DFT results

Formula & Space group & System & Functional & Remark & Voronoi spin population of the atom [electrons] \\
\hline
4H-SiC & - & Al(Si)–Cl(C) complex, 4H polytype, charge +1, spin 1/2, on the hexagonal site of C and the hexagonal site of Si, about Cs symmetry, nucleus: Si with 4 C at 1.88 to 1.90 Å and 1 Si at 2.62 Å, 2.62 Å from the atom with the most spin, mean of 2 alike & DD-PBE0 on HSE06 geometries & - & 0.049 \\
zinc-blende Si₀.₅Ge₀.₅ & F4̄3m & Ga(Si)–Ga(Si) complex, an ordered alloy, charge -1, spin 1/2, about C2v symmetry, nucleus: Ge with 3 Si at 2.39 to 2.40 Å and 1 Ga at 2.45 Å, 3.92 Å from the atom with the most spin, mean of 2 alike & r2SCAN on HSE06 geometries & the cell is far too small for this state & 0.046 \\